Simulation summary

scalar-relativistic r2SCAN predicts that a pair of neutral Rb and Ba atoms in vacuum (lowest electronic state found, head-on collision, vs. center-of-mass energy) (remark: not checked against measurements) has a distance of closest approach (at 1000 eV) of 0.701 Å and a distance of closest approach (at 3000 eV) of 0.4947 Å.

r2SCAN meta-GGA predicts that F on S's site next to interstitial H in 2H-MoS2 (P63/mmc) (2H polytype, at the measured lattice, charge 0, Cs symmetry, local vibrational mode: the 3rd highest of 3, a bend or wag of H across its bonds to Mo and F) has an isotope shift of the harmonic wavenumber (D in place of the defect's H) of -159.6 cm-1 and a harmonic H/D wavenumber ratio (D in place of the defect's H) of 1.317.

r2SCAN+rVV10 gives triisobutylaluminium adsorbed on Mo(110) (clean surface) (A = 1.54 nm² per cell) a change in the cell's dipole moment on adsorption (positive if its positive end points outward) of 0.79 e Å, a change in work function on adsorption of -0.96 eV, a zero-point correction to the adsorption energy of -0.11 eV and a harmonic entropy of adsorption (250 °C, 1 bar) of -244 J/(mol K).

r2SCAN-D4//ωB97X-D3(BJ) predicts that the LaH(NH2)⁻ + H dissociation channel of electron attachment to an isolated LaH2(NH2) molecule (remark: not checked against measurements) has a thermochemical threshold energy at 0 K of 2.32 eV.